| crystal | symmetry | system | method | remark | volume [Å³/atom] |
|---|---|---|---|---|---|
| CoRhPt4 | Cmmm | - | LAK | doubtful | 15.3 |
| LiFeBr2I2 | C2 | +1.5% isotropic strain within the (001) plane | r2SCAN | - | 36.9 |